Computed values

1. P42/n Zr3Ge(110) on P63/mmc WS2(0001): r2SCAN+rVV10 with HSE06 band edges (remark: this method failed a lab check: a barrier's change between two metals on one substrate) n-type Schottky barrier height 0.57 eV, p-type Schottky barrier height 0.93 eV
2. Ca5Si3 on SiGe(110): r2SCAN with HSE06 band edges n-type Schottky barrier height 0.74 eV, p-type Schottky barrier height 0.29 eV
3. VSb2 on a Si(100) substrate: r2SCAN with HSE06 band edges (remark: this method failed its lab check) n-type Schottky barrier height 0.54 eV, p-type Schottky barrier height 0.58 eV
4. a-Sc2Si2O7/GaAs heterojunction: r2SCAN with hybrid band edges (remark: a learned potential made the glass; this method failed its lab check) CBO (Sc2Si2O7 relative to GaAs) 2.485 eV, VBO (barrier for holes) 3.744 eV
5. HfPd3 on an AlP(001) substrate: r2SCAN with HSE06 band edges (remark: this method failed its lab check) n-type Schottky barrier height 0.81 eV, p-type Schottky barrier height 1.45 eV
6. Pm-3m LuPd(100)/P6_322 CaTa4O11(11-22): r2SCAN+rVV10 with HSE06 band edges (remark: this method failed a lab check: a barrier's change between two metals on one substrate) n-type Schottky barrier height 0.74 eV, p-type Schottky barrier height 4.22 eV
7. a-Tm2O3/WSe2 monolayer heterojunction: r2SCAN with hybrid band edges (remark: a learned potential made the glass; this method failed its lab check; 4f levels left out) CBO (Tm2O3 relative to WSe2) 2.587 eV, VBO (barrier for holes) 1.307 eV
8. ScCo on a 6H-SiC(0001) substrate: r2SCAN with HSE06 band edges (remark: this method failed its lab check) n-type Schottky barrier height 1.01 eV, p-type Schottky barrier height 1.90 eV
9. Ag(111)/BaSO4(100) stack: r2SCAN+rVV10 with HSE06 band edges n-type Schottky barrier height 3.20 eV
10. LaRu2 on 6H-SiC(0001): r2SCAN with HSE06 band edges (remark: this method failed its lab check) n-type Schottky barrier height 1.14 eV, p-type Schottky barrier height 1.76 eV
11. TiGe2 on a Cd2SeTe(001) substrate: r2SCAN with HSE06 band edges (remark: this method failed a lab check: a barrier's change between two contacts on one III–V crystal; this method failed a lab check: a barrier's change between two nitrides or other such compounds on Si or Ge) n-type Schottky barrier height -0.06 eV, p-type Schottky barrier height 1.16 eV
12. P6_3/mmc Zn(0001)/P4_12_12 SiO2(101): r2SCAN+rVV10 with HSE06 band edges (remark: this method failed a lab check: a barrier's change between two metals on one substrate) n-type Schottky barrier height 3.27 eV, p-type Schottky barrier height 4.28 eV
13. ScSi on a β-Ga2O3(100) substrate: r2SCAN with HSE06 band edges (remark: this method failed its lab check) n-type Schottky barrier height -0.02 eV, p-type Schottky barrier height 4.21 eV
14. Cmcm NbB(010)/Ia-3 Mg3P2(110): r2SCAN+rVV10 with HSE06 band edges (remark: this method failed a lab check: a barrier's change between two metals on one substrate) n-type Schottky barrier height 0.34 eV, p-type Schottky barrier height 1.89 eV
15. Cr(110)/LiAlO2(100) stack: r2SCAN+rVV10 with HSE06 band edges n-type Schottky barrier height 2.33 eV
16. AuIn2 on an AlGaN2(10-10) substrate: r2SCAN with HSE06 band edges (remark: this method failed its lab check) n-type Schottky barrier height 2.19 eV, p-type Schottky barrier height 2.00 eV
17. AuPb2 on a 4H-SiC(0001) substrate: r2SCAN with HSE06 band edges (remark: this method failed its lab check) n-type Schottky barrier height 1.49 eV, p-type Schottky barrier height 1.65 eV
18. HfC on InP(110): r2SCAN with HSE06 band edges (remark: this method failed a lab check: a barrier's change between two contacts on one III–V crystal; this method failed a lab check: a barrier's change between two nitrides or other such compounds on Si or Ge) n-type Schottky barrier height 0.21 eV, p-type Schottky barrier height 1.13 eV
19. Nb3Ge on a c-BN(001) substrate: r2SCAN with HSE06 band edges (remark: this method failed its lab check) n-type Schottky barrier height 3.43 eV, p-type Schottky barrier height 2.35 eV
20. R-3m Y2C(0001)/R3c BaB2O4(11-20): r2SCAN+rVV10 with HSE06 band edges (remark: this method failed a lab check: a barrier's change between two metals on one substrate) n-type Schottky barrier height 0.13 eV, p-type Schottky barrier height 6.59 eV
21. a-Ge0.8Al0.2O1.9/GaN heterojunction: r2SCAN with hybrid band edges (remark: a learned potential made the glass; this method failed a lab check: barrier for electrons) CBO (Ge0.8Al0.2O1.9 relative to GaN) 1.319 eV
22. TaSi2 on Si(001), with segregated Sb: r2SCAN with HSE06 band edges (remark: this method failed its lab check) n-type Schottky barrier height 0.39 eV, p-type Schottky barrier height 0.73 eV
23. Pm-3m HoHg(110) on F-43m SiC(110): r2SCAN+rVV10 with HSE06 band edges (remark: this method failed a lab check: a barrier's change between two metals on one substrate; 4f levels left out) n-type Schottky barrier height 0.58 eV, p-type Schottky barrier height 1.64 eV
24. Pm-3m YZn(100)/P-4m2 HgCdTe2(100) [zincblende (110)]: r2SCAN+rVV10 with HSE06 band edges (remark: this method failed a lab check: a barrier's change between two metals on one substrate) n-type Schottky barrier height -0.43 eV, p-type Schottky barrier height 0.87 eV